Calculated properties

Ca₂MgPt₃Ga₄ (P4̄m2) by r2SCAN meta-GGA → interband ε2 (0.5 eV) 100, interband ε2 (0.75 eV) 48, interband ε2 (1 eV) 34, interband ε2 (1.25 eV) 30, interband ε2 (1.5 eV) 20, interband ε2 (2 eV) 12
ScTaPt₂ (Amm2) by r2SCAN meta-GGA → interband ε2 (0.5 eV) 62, interband ε2 (0.75 eV) 40, interband ε2 (1 eV) 32, interband ε2 (1.25 eV) 30, interband ε2 (1.5 eV) 28, interband ε2 (2 eV) 22